Simulation summary

Compound	Symmetry	System	lab value	Functional	Remark	Magnetic moment [Bohr magnetons per atom]
IrMoSe4	-	sheet	-	DFT-PBE	-	0.17
chromium hafnium titanium nitride Cr2HfTiN4	P2/m, no. 10	shear strain of +1.2% between the [100] and [010] directions	-	DFT-PBE	-	0.51
SrCoAsO2	P4/mmm	-	-	SCAN	-	0.50
α-Fe	-	-3% (001) biaxial strain	unstrained Fe (Im-3m): saturation moment per atom = 2.22 μB (bulk)	DFT-PBE	-	2.15
half-Heusler SnPtMn	-	+1% (111) biaxial strain	unstrained SnPtMn (F-43m): saturation moment per atom = 1.17 μB (ground state)	DFT-PBE	-	1.19
sodium iron fluoride NaFeF3	Cmcm, no. 63	AFM, alternating (110) planes	-	DFT-PBE	-	0.00
MnFePtPd5	Pmmm	on the lattice of MnFePtNi5	-	DFT-PBEsol	-	1.03
BaSrMnWO6	F-43m	at 16 GPa	-	PBEsol+U	doubtful: the k-mesh, or the interpolation on it, may be too coarse	0.38
gadolinium yttrium platinum antimonide GdYPt2Sb2	R3m, no. 160	-	-	DFT-HSE06	-	1.17
NiAs-type MnSb	P63/mmc	spins alternating (0001) planes	MnSb (NiAs type, P63/mmc): saturation moment per atom = 1.75 μB (extrapolated to 0 K)	RPBE	-	0.00
Mn4Fe2B	Fd-3m	-	-	DFT-PBE	-	0.75
K2HgNiF6	Fm-3m	-	-	PBE+U	-	0.00